Simulation summary

A Br atom (bonded to 2 La of the surface; accepting 2 H bonds from O) of reacted HBr (split into Br (on La) and H (on O)) on hydroxyl-terminated hexagonal La2O3(0001) with a surface OH density of 10.0 nm⁻² (surface coverage 0.83 nm⁻²) was studied in r2SCAN+rVV10 (remark: one of several forms of this termination; the surface is metastable, as it has a lower form; other products may be lower), where its min. Br-La bond length (to surface) equals 3.33 angstrom, its maximum Br–La bond distance to the substrate equals 3.44 angstrom, its closest H···acceptor contact distance in hydrogen bonds received from O–H groups equals 2.44 angstrom and its Δz above the uppermost heavy atom of the adsorbate-free surface equals 1.0 angstrom.